{"compound": "trigonal Pd₁₂Th₃Hf", "space_group": "P3̄m1", "system": "point defect Hᵢ⁰, 32 atoms per supercell", "method": "DFT-r2SCAN", "electronic density of states near the Fermi level (within about 0.4 eV) [states/eV per atom]": 0.230}
{"compound": "trigonal Si₂CGe", "space_group": "P3m1", "system": "point defect P_{Si} (3-fold site), substitution level 1/18", "method": "DFT (LDA)", "electronic density of states near the Fermi level (within about 0.4 eV) [states/eV per atom]": 0.167}
{"compound": "orthorhombic molybdenum hemicarbide", "method": "DFT-PBE", "electronic density of states near the Fermi level (within about 0.4 eV) [states/eV per atom]": 0.589}
{"compound": "monoclinic ReW₃S₆Se₂", "space_group": "Cm", "system": "point defect P_{Se} (next to 2 Re and 1 W), doped with 25% phosphorus", "method": "DFT (LDA)", "remark": "doubtful", "electronic density of states near the Fermi level (within about 0.4 eV) [states/eV per atom]": 0.157}
{"compound": "CaBe2Ge2-type Ir₂CeSi₂", "system": "point defect V_{Si}⁰ (4-fold site), 30 atoms per supercell", "method": "DFT-r2SCAN", "electronic density of states near the Fermi level (within about 0.4 eV) [states/eV per atom]": 0.831, "spin polarisation of the electronic states near the Fermi level [%]": 30.45, "net μ_spin per cell [μ_B]": 3.993, "highest spin magnetic moment among all atomic sites [μ_B]": 0.658}
{"compound": "monoclinic AlY₂Si₂", "space_group": "C2/m", "system": "point defect Ga_{Si}, substitution level 1/14", "method": "DFT-PBE", "electronic density of states near the Fermi level (within about 0.4 eV) [states/eV per atom]": 0.469}
{"compound": "monoclinic Ga₄In₂AsSb₅", "space_group": "Pm", "system": "point defect Sn_{In} (next to 4 Sb), substitution level 1/4", "method": "DFT-PBEsol", "electronic density of states near the Fermi level (within about 0.4 eV) [states/eV per atom]": 0.136}
{"compound": "orthorhombic CdCa₂Ge", "space_group": "Fmmm", "system": "point defect Hf_{Ca} (14-fold site), doped with 12.5% hafnium", "method": "DFT-PBE", "electronic density of states near the Fermi level (within about 0.4 eV) [states/eV per atom]": 0.461}
{"compound": "trigonal WMoN₂", "space_group": "P3m1", "system": "point defect O_{N} (site 2 of 4), substitution level 1/16", "method": "r²SCAN+D3(BJ)-ATM", "electronic density of states near the Fermi level (within about 0.4 eV) [states/eV per atom]": 0.391}
{"compound": "trigonal MoTaS₃Se", "space_group": "P3m1", "system": "point defect Mo_{Ta}⁰, 24 atoms per supercell", "method": "optB88-vdW", "remark": "doubtful", "electronic density of states near the Fermi level (within about 0.4 eV) [states/eV per atom]": 0.299}
{"compound": "TaWS2Se2", "space_group": "P3m1", "method": "rVV10", "electronic density of states near the Fermi level (within about 0.4 eV) [states/eV per atom]": 0.381}
{"compound": "monoclinic TiMo₂HfO₈", "space_group": "P2/m", "method": "DFT-PBEsol", "electronic density of states near the Fermi level (within about 0.4 eV) [states/eV per atom]": 0.450, "spin polarisation of the electronic states near the Fermi level [%]": 70.05}
{"compound": "orthorhombic VTa₂Sc", "space_group": "Pmm2", "system": "point defect Nb_{Sc}, substitution level 1/8", "method": "DFT-r2SCAN", "electronic density of states near the Fermi level (within about 0.4 eV) [states/eV per atom]": 1.143, "spin polarisation of the electronic states near the Fermi level [%]": 1.45, "net μ_spin per cell [μ_B]": 16.18, "highest spin magnetic moment among all atomic sites [μ_B]": 2.120}
{"compound": "rhombohedral Ta₂NbTi₂C₅", "space_group": "R3m", "system": "point defect W_{Ti} (site 1 of 2), doped with 25% tungsten", "method": "DFT-r2SCAN", "electronic density of states near the Fermi level (within about 0.4 eV) [states/eV per atom]": 0.316}
{"compound": "orthorhombic Al₂CuIr", "space_group": "Pmmm", "system": "ε_biaxial = -3%, strain plane (100)", "method": "optB88-vdW", "electronic density of states near the Fermi level (within about 0.4 eV) [states/eV per atom]": 0.327}
{"compound": "PtRuPd2Ni2Si3", "space_group": "Amm2", "method": "DFT-r2SCAN", "electronic density of states near the Fermi level (within about 0.4 eV) [states/eV per atom]": 0.424}
{"compound": "orthorhombic CdB₄Sn", "space_group": "Pmmm", "system": "point defect Al_{Cd}, substitution level 1/4", "method": "DFT-PBEsol", "electronic density of states near the Fermi level (within about 0.4 eV) [states/eV per atom]": 0.268}
{"compound": "monoclinic NbZrHfS₆", "space_group": "Cm", "system": "point defect P_{S} (next to 1 Nb and 2 Zr), doped with 5.56% phosphorus", "method": "PBE+D3(BJ)", "electronic density of states near the Fermi level (within about 0.4 eV) [states/eV per atom]": 0.259}
{"compound": "tetragonal copper cobalt sulfide (CuCo₂S₄)", "space_group": "I4₁/amd", "system": "point defect Bi_{Cu}, substitution level 1/4", "method": "DFT-PBEsol", "electronic density of states near the Fermi level (within about 0.4 eV) [states/eV per atom]": 0.395}
{"compound": "trigonal Al₂VTi₃C₂", "space_group": "P3m1", "system": "point defect Hf_{Ti} (site 3 of 3), substitution level 1/12", "method": "DFT-PBEsol", "electronic density of states near the Fermi level (within about 0.4 eV) [states/eV per atom]": 0.443}
{"compound": "rock-salt ZrN", "space_group": "Fm-3m", "method": "DFT-PBEsol", "electronic density of states near the Fermi level (within about 0.4 eV) [states/eV per atom]": 0.324}
{"compound": "trigonal Zr₂HfCN₂", "space_group": "P3m1", "system": "point defect Hᵢ⁰, 24 atoms per supercell", "method": "DFT-PBEsol", "electronic density of states near the Fermi level (within about 0.4 eV) [states/eV per atom]": 0.291}
{"compound": "monoclinic NbYSe₄", "space_group": "P2/m", "system": "point defect Ti_{Nb}, substitution level 1/4", "method": "optB88-vdW", "electronic density of states near the Fermi level (within about 0.4 eV) [states/eV per atom]": 0.266}
{"compound": "AgAl6", "space_group": "R-3", "system": "Au substituting for Ag, 1 in 4", "method": "DFT-r2SCAN", "electronic density of states near the Fermi level (within about 0.4 eV) [states/eV per atom]": 0.356}